Calculated properties

crystal & symmetry & system & method & remark & result \\
\hline
Ag$_3$Al$_5$ & P1 & neutral V$_{Al}$ center (site 3 of 5), periodic cell with 32 atoms & hybrid DFT (HSE06) & doubtful & DOS near E$_F$ (about ±0.4 eV) 0.297 states/eV per atom \\
Ta$_2$W$_3$C$_5$ & P$\bar{6}$m2 & neutral W$_{Ta}$ center, periodic cell with 40 atoms & r2SCAN+rVV10 & - & DOS near E$_F$ (about ±0.4 eV) 0.381 states/eV per atom \\
Sr$_5$MgIn$_4$(110) surface & P4/mmm & 8.6 Å thick film & HSE12s & doubtful: it includes the strain energy of another functional's geometry & surface energy γ 0.57 J/m² \\
TaOsSb(110) surface & F$\bar{4}$3m & 13.1 Å thick film & hybrid DFT (HSE06) & - & computed electronic band gap 0.32 eV \\
ThOHCl & R$\bar{3}$m & 2D sheet, 3 monolayers & HSE06+D3(BJ) & - & CBM effective mass 3.37 m0 \\
Nb$_2$WMoSe$_8$ & P3m1 & neutral V$_{Se}$ center (site 4 of 8), periodic cell with 36 atoms & rMS-RPBEl & - & DOS near E$_F$ (about ±0.4 eV) 0.415 states/eV per atom \\
MnCo$_2$Ge & P4/mmm & Si$_{Ge}$ center, Si doping level: 25% & DFT-PBEsol & - & DOS near E$_F$ (about ±0.4 eV) 0.451 states/eV per atom; spin polarization near E$_F$ 49.41 %; net spin magnetisation per cell 20 μB; maximum spin magnetic moment on a single atom 2.952 μB \\
MgS$_2$(001) surface & Pa$\bar{3}$ & 6.1 Å thick film & mTASK & - & computed minimum direct band gap 4.111 eV \\
Ga$_3$N$_2$P & I$\bar{4}$m2 & neutral V$_{Ga}$ center (next to 4 N), 30-atom supercell, elemental reference states & hybrid DFT (HSE06) & doubtful: it includes the strain energy of another functional's geometry & ΔE$_f$ 5.88 eV \\
GdGa$_2$(11$\bar{2}$0) surface & P6/mmm & 8.4 Å thick film & MACE-MPA-0 (machine-learned potential) & - & surface energy γ 1.14 J/m² \\
RhPt$_2$Zn$_4$ & I4/mmm & neutral Pt$_{i}$ center, periodic cell with 28 atoms & hybrid DFT (HSE06) & - & DOS near E$_F$ (about ±0.4 eV) 0.208 states/eV per atom \\
KNaHg2Br6 & R-3 & neutral Br vacancy, 40-atom cell & HISS & - & computed largest energy gap near the Fermi level 1.743 eV; computed occupied-unoccupied gap 1.324 eV; net spin magnetisation per cell 1 μB; maximum spin magnetic moment on a single atom 0.435 μB \\